Q: What does DFT-LDA give for ZrGe$_2$SiO$_8$ [No. 156]?
A: The calculated E$_{gap}$ is 3.12 eV.

Q: What does DFT-LDA give for Cs2HgS2 [Pbam]?
A: The calculated E$_{gap}$ is 2.18 eV.

Q: What does PW91 give for the gallium aluminum nitride GaAlN$_2$ [No. 26] (-2% uniaxial strain along [010])?
A: The calculated E$_{gap}$ is 3.06 eV.

Q: What does HSE06@PBE give for the lithium tantalum niobium sulfide Li$_2$TaNbS$_6$ [No. 146] (+1% biaxial strain in the (0001) plane)?
A: The calculated E$_{gap}$ is 1.82 eV.